Computed values

crystal; symmetry; case; method; result
AgMg2AlSe4; I-42m; -; the study of doping limits (r2SCAN, against HSE06's band edges); "n-type Fermi-level pinning position below the conduction band edge 0.79 eV; p-type pinning energy relative to the VBM 0.70 eV"
monoclinic LuAM; -; -; DFT (r2SCAN); cell volume per atom 12.9 Å3/atom
ScPdZn; Cmcm, orthorhombic; -; DFT (r2SCAN); formation energy per atom -0.74 eV atom⁻¹
TiSi2O6; C2/c, monoclinic; Ga_Ti defect; the study of a defect (r2SCAN, against HSE06's band edges, with one trapped carrier's self-interaction removed); "energy of formation of the defect with the Fermi energy at the gap centre, in the growth limit that favours it 0.88 eV; formation energy of the defect on its preferred site (Fermi level at midgap, most favourable chemical potentials) 0.88 eV"
Ba3SnO4(001); P21/c, monoclinic; -; DFT (r2SCAN); surface energy per unit area 0.64 J/m^2
Nd3B2N4(101); Immm, orthorhombic; -; DFT (r2SCAN); surface energy per unit area 1.56 J/m^2
Ag3V4O12; P2/c, monoclinic; -; r2SCAN+U; formation energy per atom -1.77 eV atom⁻¹
La2MgNiO6; C2/m, monoclinic; -; r2SCAN+U; "surface energy weighted by Wulff facet area fractions 1.46 J/m^2; area fraction of the dominant facet family in the Wulff shape 34 %; particle flatness (Wulff model) 1.13; particle elongation (Gibbs–Wulff construction) 1.01; Wadell sphericity of the Wulff polyhedron 0.93; 5 nm particle formation energy -2.694 eV atom⁻¹"
BaSrGdNbO6; P21; -; hybrid DFT (HSE06); theoretical Eg^dir 4.65 eV
Gd3NCl6; P-1, triclinic; -; DFT (r2SCAN); "rigidity modulus 21 GPa; Young's modulus 53 GPa"
TcPdAl2; P4/mmm; -; DFT (r2SCAN); bulk modulus B 193 GPa
Nb6IrGa; Pm-3; -; revTPSS; cell volume per atom 16.8 Å3/atom
Lu31GaO32(O2)16; Cm, monoclinic; -; DFT (r2SCAN); "mass per unit volume 9.38 g/cm^3; E_hull (compound itself excluded from the hull) 41 meV per atom; E_coh 6.46 eV atom⁻¹"
CuZn2GaTe4; I-42m, tetragonal; -; DFT (r2SCAN); formation energy per atom -0.45 eV atom⁻¹
ScInS3; Cmc21, orthorhombic; -; optB86b-vdW; cell volume per atom 23.2 Å3/atom
BaGaGe(10-14); P63/mmc, hexagonal; -; DFT (r2SCAN); work function φ 3.11 eV